formula & symmetry & functional & V/N [Å³/atom] \\
\hline
HgO2Ti & Pmmn & r²SCAN+rVV10 & 16 \\